We ran PBEsol ΔSCF on r2SCAN geometries on V_O in ordered Hf0.5Zr0.5O2 [Pc] (polar orthorhombic phase, Hf and Zr in alternate (001) planes, charge -2, on the O site with 2 Hf at 2.13 to 2.25 Å and 2 Zr at 2.13 to 2.26 Å, atom: Hf with 6 O at 2.06 to 2.25 Å, 2.1 Å from the defect) (remark: such values missed their lab check, which had only other elements; the frozen core may make Hf's shifts 10 to 20% too large) and found that its Hf 4f core-level binding energy shift from the defect-free crystal is -1.61 eV.
When a Hf atom (bonded to 6 O at 2.06 to 2.33 Å and 1 N at 2.44 Å; 3.4 Å from the defect's centre; 3.4 Å into the amorphous HfO2 from the electrode's outer plane) at C on O's site (in the electrode's outer plane) in a stack of amorphous HfO2 between TiN(001) electrodes with 5.2 more O per nm² is calculated with LAK ΔSCF on r2SCAN geometries (remark: atoms' shifts narrowly missed their lab check; one small model of the interface; the stack has a lower, rebuilt form; includes a wider rearrangement of the stack; atoms move off their sites; the shift's zero is unsure by a few tenths of an eV; the frozen core made Hf's shifts 21% too large in test molecules), the Hf 4f XPS peak shift toward higher binding energy relative to the mean line of defect-free a-HfO2 at 3–5.5 Å from the metal is 0.51 eV.
We ran r2SCAN ΔSCF on B_Si in HfSiO4 [I41/amd] (charge -1, atom: Hf with 8 O at 2.11 to 2.38 Å, 2.8 Å from the defect) (remark: such values missed their lab check, which had only other elements; the frozen core may make Hf's shifts 10 to 20% too large) and found that its Hf 4f core-level binding energy shift from the defect-free crystal is -0.50 eV, its initial-state term of ΔEB(Hf 4f) (defective minus perfect crystal) is -0.46 eV and its final-state contribution to the Hf 4f core-level shift relative to the perfect crystal is -0.04 eV.
We ran PBEsol ΔSCF on r2SCAN geometries on the (V_O–Ti_Hf) defect complex in monoclinic HfO2 (charge +2, on the O site with 3 Hf at 2.04 to 2.14 Å, atom: Hf with 6 O at 2.03 to 2.20 Å, 2.3 Å from the defect) (remark: such values missed their lab check, which had only other elements; the frozen core may make Hf's shifts 10 to 20% too large) and found that its Hf 4f core-level binding energy shift from the defect-free crystal is 0.53 eV.
We ran r2SCAN ΔSCF on HSE06 geometries on a Hf atom (bonded to 6 O at 1.90 to 2.28 Å; 2.0 Å from the defect's centre; 0.4 Å into the amorphous HfO2 from the interface) at an O vacancy (charge +2; 0.5 Å into the amorphous Al2O3 from the interface) in a stack of amorphous Al2O3 with an amorphous HfO2 overlayer (remark: atoms' shifts narrowly missed their lab check; one small model of the interface; includes a wider rearrangement of the stack; the frozen core made Hf's shifts 21% too large in test molecules) and found that its Hf 4f CLS vs. the same atom with the defect absent is 0.01 eV.